* bare Ru(0001), HfCl4 adsorbed on a full inhibitor layer of imidazole (bound by imidazole → C3H3N2* + ½ H2; 4.4 per nm²), less one molecule per cell,, 1.57 nm² cell: r²SCAN+rVV10 shortest distance from the molecule's Cl to the surface's Ru 2.46 Å, shortest distance from the molecule's Hf to an inhibitor's N 2.27 Å, height of the precursor's Hf above the undisturbed layer's top heavy atom -0.1 Å, net Bader charge of the adsorbed molecule -0.02 e